Computed values

amorphous InGaZnO4, In atom (neighbours O at 2.09, 2.11, 2.11, 2.20 and 2.39 Å; nearest metal Zn at 3.28 Å; 2.47 Å from the defect) at an O vacancy holding one H (charge 0; as H on metal; the missing O was bonded to 3 In and 1 Ga; nearest metals Ga at 1.7 Å, In at 2.0 Å, In at 2.3 Å, In at 2.5 Å and Ga at 3.4 Å) by DFT (r2SCAN) (remark: a learned potential made the glass; this form is never the stable one in HSE06) → net s spin on the atom (in its PAW sphere) 0.006 electrons, net p spin on the atom (in its PAW sphere) 0.002 electrons, net d spin on the atom (in its PAW sphere) 0.001 electrons